DFT results

1. Sn$_{2}$Ge$_{3}$C in P3m1, +2.4% biaxial strain in the (10-10) plane: LDA density of states within about 0.2 eV of the Fermi level 0.124 states/eV per atom
2. Cu$_{3}$In$_{2}$KP$_{2}$ in R-3m, on the lattice of KNa2Cu3P2: HSE06 density of states within about 0.2 eV of the Fermi level 0.247 states/eV per atom
3. Pb$_{3}$GaIn$_{2}$Zn$_{2}$Sr$_{2}$ in C2: r²SCAN+rVV10 density of states within about 0.2 eV of the Fermi level 0.291 states/eV per atom
4. ZrGe in Fm-3m: HSE06 density of states within about 0.2 eV of the Fermi level 0.191 states/eV per atom, mean Fermi velocity 5.743 10⁵ m/s
5. FeSi$_{2}$ in Fm-3m, +0.5% biaxial strain in the (111) plane: LDA density of states within about 0.2 eV of the Fermi level 0.841 states/eV per atom, mean Fermi velocity 4.175 10⁵ m/s, energy relative to the unstrained cell 0.433 meV/atom, mean in-plane stress, positive in tension 1.099 GPa
6. Ag$_{5}$Hf in P4/mmm, +2% biaxial strain in the (001) plane: mBEEF density of states within about 0.2 eV of the Fermi level 0.557 states/eV per atom, mean in-plane stress, positive in tension 1.343 GPa
7. Mo$_{4}$W$_{5}$ in I4/mmm, at 2.5 GPa: GGA-PBEsol density of states within about 0.2 eV of the Fermi level 0.513 states/eV per atom
8. AlGeS2 in R-3m, on the lattice of AlSnS2: AM05 (remark: doubtful: the average over energy may be far from the value at the Fermi level itself, and can even change the other way) density of states within about 0.2 eV of the Fermi level 0.370 states/eV per atom
9. CuSrO$_{2}$ in Cmcm: GGA-PBEsol density of states within about 0.2 eV of the Fermi level 0.170 states/eV per atom
10. Mg$_{3}$Rh$_{2}$Ba in P6/mmm: optB88-vdW density of states within about 0.2 eV of the Fermi level 0.467 states/eV per atom
11. InWO$_{4}$ in Cmmm, +2% biaxial strain in the (001) plane: HSE06 (remark: doubtful: the k-mesh, or the interpolation on it, may be too coarse) density of states within about 0.2 eV of the Fermi level 0.081 states/eV per atom
12. Al$_{3}$Co$_{4}$La in R-3m: GGA-PBEsol density of states within about 0.2 eV of the Fermi level 0.680 states/eV per atom, shear modulus (Hill average) 32.19 GPa, Young's modulus (Hill average) 88.44 GPa, elastic constant C11 224.0 GPa, elastic constant C12 99.19 GPa, elastic constant C13 68.34 GPa
13. CuNiSb$_{2}$ in P-3m1, +1% biaxial strain in the (11-20) plane: GGA-PBEsol density of states within about 0.2 eV of the Fermi level 0.388 states/eV per atom, mean Fermi velocity 7.270 10⁵ m/s, energy relative to the unstrained cell 1.881 meV/atom, mean in-plane stress, positive in tension 1.580 GPa
14. FeMn$_{2}$Si in P4/mmm: GGA-PBEsol density of states within about 0.2 eV of the Fermi level 0.929 states/eV per atom, mean Fermi velocity 2.762 10⁵ m/s, spin polarisation near the Fermi level -14.11 %, shear modulus (Hill average) 125.2 GPa, Young's modulus (Hill average) 323.1 GPa, elastic constant C11 430.5 GPa
15. AlAuLa in P-62m, on the lattice of LaNiAl: HSE06 (remark: doubtful) density of states within about 0.2 eV of the Fermi level 0.276 states/eV per atom
16. Zr$_{2}$As in I4/mmm, +2% uniaxial strain along [001], other dimensions held: PBEsol+SOC density of states within about 0.2 eV of the Fermi level 0.624 states/eV per atom
17. Al$_{2}$Ni$_{4}$TiSc in P4/mmm: r²SCAN+SOC density of states within about 0.2 eV of the Fermi level 0.623 states/eV per atom
18. AlCuRu$_{2}$ in Pmmm: AM05 density of states within about 0.2 eV of the Fermi level 1.341 states/eV per atom, mean Fermi velocity 3.295 10⁵ m/s
19. PtAu$_{7}$ in Fm-3m: BEEF-vdW density of states within about 0.2 eV of the Fermi level 0.288 states/eV per atom
20. Pd$_{2}$Mo in Cmcm: WC density of states within about 0.2 eV of the Fermi level 0.567 states/eV per atom
21. V$_{4}$TaZr in F-43m: AM05 density of states within about 0.2 eV of the Fermi level 1.729 states/eV per atom
22. SnSi$_{2}$ in Imma: r²SCAN density of states within about 0.2 eV of the Fermi level 0.076 states/eV per atom
23. La$_{2}$AsTe in R3m: GGA-PBEsol density of states within about 0.2 eV of the Fermi level 0.671 states/eV per atom, mean Fermi velocity 3.072 10⁵ m/s, shear modulus (Hill average) 32.45 GPa, Young's modulus (Hill average) 83.29 GPa, elastic constant C11 92.49 GPa, elastic constant C12 41.68 GPa
24. InZrSc in I4mm: N12 density of states within about 0.2 eV of the Fermi level 0.706 states/eV per atom, mean Fermi velocity 3.467 10⁵ m/s